DFT results

RPBE-D3//r2SCAN+rVV10 gives Mo(CO)₆/a-SiO₂ (2.1 OSiMe3 nm⁻², 2.1 OH nm⁻²) (coverage 0.69 × 10¹⁴ cm⁻², molecular state) (remark: not checked against measurements; one small patch, and a learned potential made the glass; the surface is metastable, as it has a lower form) an adsorption energy (negative if bound) of -0.65 eV.